Calculated properties

We ran r2SCAN meta-GGA on an O atom (bonded to 2 In and 1 Ga at 1.84 to 2.13 Å) in amorphous InGaZnO4 of low density (4.75 g/cm³) (defect-free, quenched sample 4) (remark: such values missed their lab check; a learned potential made the glass) and found that its ¹⁷O quadrupolar coupling constant C_Q is 4.50 MHz and its quadrupolar asymmetry is 0.45. We ran r2SCAN meta-GGA on an O atom (neighbours Ga at 1.85 Å (which has 4 O), Ga at 1.86 Å (4 O), Ga at 1.93 Å (3 O); 3.13 Å from the defect) at an O vacancy (charge 0; the missing O was bonded to 3 Ga; nearest metals Ga at 1.4 Å, Ga at 1.6 Å, Ga at 2.3 Å, Ga at 3.4 Å and Zn at 3.4 Å) in amorphous Ga-Zn mixed oxide with a molar Ga-to-Zn ratio of 2:1 (remark: such values missed their lab check; a learned potential made the glass) and found that its ¹⁷O quadrupolar coupling constant C_Q is 6.00 MHz and its quadrupolar asymmetry is 0.19. When an O atom (bonded to 2 In and 1 Ga; 3.00 Å from the defect) at interstitial H (charge -1; as H on metal; nearest metals Zn at 1.8 Å, In at 1.8 Å, Ga at 2.6 Å, Zn at 2.9 Å and Zn at 3.0 Å) in amorphous In-Ga-Zn oxide (In:Ga:Zn = 1:3:2) is calculated with LAK on r²SCAN geometries (remark: such values missed their lab check; a learned potential made the glass; usually not the lowest form at this charge), the ¹⁷O quadrupolar coupling constant C_Q is 4.49 MHz. We ran HSE06 on r²SCAN geometries on an O atom (bonded to 3 Ga; 3.99 Å from the defect) at interstitial H (charge +1; as a hydroxyl; nearest metals Ga at 2.2 Å, Ga at 2.3 Å, Ga at 2.6 Å, Ga at 2.9 Å and Ga at 2.9 Å) in Ga2O3 in the amorphous phase (remark: such values missed their lab check; a learned potential made the glass; includes a lasting rearrangement of the glass) and found that its ¹⁷O quadrupolar coupling constant C_Q is 5.74 MHz. When an O atom (bonded to 1 In and 2 Ga at 1.84 to 2.15 Å) in amorphous In-Ga mixed oxide with a molar In-to-Ga ratio of 1:5 (defect-free, melt-quenched sample 2) is calculated with r²SCAN with semicore states (remark: such values missed their lab check; a learned potential made the glass), the ¹⁷O quadrupolar coupling constant C_Q is 4.61 MHz. When an O atom (bonded to 2 In, 1 Ga and 1 Zn at 1.91 to 2.39 Å) in amorphous multicomponent oxide with In, Ga and Zn cations in a mole ratio of 2:2:1 (defect-free, melt-quenched sample 1) is calculated with LAK on r²SCAN geometries (remark: such values missed their lab check; a learned potential made the glass), the ¹⁷O quadrupolar coupling constant C_Q is -1.72 MHz. We ran HSE06 on r²SCAN geometries on an O atom (bonded to 2 In and 1 Ga; 3.27 Å from the defect) at an O vacancy holding one H (charge +1; as H on metal; the missing O was bonded to 3 In and 1 Ga; nearest metals In at 2.2 Å, In at 2.3 Å, Zn at 2.8 Å, In at 2.8 Å and Ga at 3.3 Å) in amorphous multicomponent oxide with In, Ga and Zn cations in a mole ratio of 4:1:1 (remark: such values missed their lab check; a learned potential made the glass; the sign means little, as η is near 1) and found that its ¹⁷O quadrupolar coupling constant C_Q is 2.96 MHz. We ran LAK on r²SCAN geometries on an O atom (bonded to 1 In and 2 Ga; 2.71 Å from the defect) at an O vacancy (charge +2; the missing O was bonded to 2 In and 1 Ga; nearest metals In at 2.1 Å, Ga at 2.5 Å, In at 2.6 Å, In at 3.2 Å and In at 3.3 Å) in amorphous In-Ga mixed oxide with a molar In-to-Ga ratio of 1:1 (remark: such values missed their lab check; a learned potential made the glass; includes a lasting rearrangement of the glass) and found that its ¹⁷O quadrupolar coupling constant C_Q is 4.66 MHz. We ran r2SCAN meta-GGA on an O atom (bonded to 3 In and 1 Zn; 2.97 Å from the defect) at interstitial H (charge -1; as a hydroxyl; nearest metals Zn at 2.3 Å, Zn at 2.5 Å, Zn at 2.7 Å, In at 2.7 Å and In at 2.8 Å) in amorphous In-Ga-Zn oxide (In:Ga:Zn = 4:2:3) (remark: such values missed their lab check; a learned potential made the glass; it may ionize in a larger cell; metals trap two of the electrons, and in HSE06 such forms are almost never as stable as charge +1) and found that its ¹⁷O quadrupolar coupling constant C_Q is 1.52 MHz and its quadrupolar asymmetry is 0.23. We ran r2SCAN meta-GGA on an O atom (bonded to 2 In, 1 Ga and 1 Zn; 3.03 Å from the defect) at interstitial H (charge +1; as a hydroxyl; nearest metals Zn at 2.5 Å, In at 2.6 Å, In at 2.7 Å, In at 2.9 Å and In at 3.2 Å) in amorphous In-Ga-Zn oxide (In:Ga:Zn = 2:1:1) (remark: such values missed their lab check; a learned potential made the glass) and found that its ¹⁷O quadrupolar coupling constant C_Q is 3.85 MHz and its quadrupolar asymmetry is 0.59. When an O atom (bonded to 2 In and 1 Ga; 3.67 Å from the defect) at interstitial H (charge -1; as a hydroxyl; nearest metals Ga at 2.4 Å, Ga at 2.5 Å, In at 2.7 Å, Ga at 2.8 Å and In at 3.0 Å) in amorphous In-Ga mixed oxide with a molar In-to-Ga ratio of 3:1 is calculated with LAK on r²SCAN geometries (remark: such values missed their lab check; a learned potential made the glass; it may ionize in a larger cell; metals trap two of the electrons, and in HSE06 such forms are almost never as stable as charge +1; includes a lasting rearrangement of the glass), the ¹⁷O quadrupolar coupling constant C_Q is 4.06 MHz. When an O atom (bonded to 4 Zn; 3.79 Å from the defect) at interstitial H (charge -1; as a hydroxyl; nearest metals In at 2.3 Å, In at 2.7 Å, Zn at 2.8 Å, In at 2.8 Å and Zn at 3.0 Å) in amorphous In-Zn oxide (In:Zn = 1:1) is calculated with r2SCAN meta-GGA (remark: such values missed their lab check; a learned potential made the glass; it may ionize in a larger cell; metals trap two of the electrons, and in HSE06 such forms are almost never as stable as charge +1; includes a lasting rearrangement of the glass), the ¹⁷O quadrupolar coupling constant C_Q is 1.88 MHz and the quadrupolar asymmetry is 0.60.